DFT results

formula  system  functional  remark  Bader charge of the reacting W atom at the transition state [e]  Bader charge of the reacting C atom at the transition state [e]  Bader charge of the reacting H atom at the transition state [e]
clean tungsten (110) surface  reaction Hf(NMe2)4 → C8H23HfN4* + H* (by C-H scission; Hf(NMe2)4 = tetrakis(dimethylamido)hafnium) at a full inhibitor layer of dichlorodimethylsilane (bound by SiMe2Cl2 → SiC2H6* + 2 Cl*; 2.0 per nm²), A = 1.48 nm² per cell  r2SCAN+rVV10  the inhibitors move aside, over an unknown barrier  0.25  0.35  -0.26